crystal & space group & theory & remark & highest zone-center phonon [cm⁻¹] \\
\hline
Pb2NbTiO6 & P4/mmm & MACE-MPA-0 (machine-learned potential) & without LO-TO splitting & 455 \\